Computed values

[r²SCAN+rVV10] hydroxylated α-Al₂O₃(0001) surface with 15.3 bridging OH groups per nm², surface O atom (bonded to 2 Al, and to Hf of the adsorbate; level with the adsorbate-free surface's top heavy atom; one of 3 alike) beside the adsorbed product of the step O-H* + (O)2Hf(NEtMe)2* → (O)3Hf(NEtMe)* + HNEtMe (earlier: Hf(NEtMe)4 binds at O-H and loses NEtMe as HNEtMe, then the grafted group loses NEtMe as HNEtMe to another O-H), adsorbed at a surface density of 0.73 × 10¹⁴ per cm² (remark: the product may have lower forms): smallest bonded O–Al distance = 1.80 Å, longest O–Al bond length = 1.92 Å, substrate–adsorbate bond distance d(O–Hf) = 1.93 Å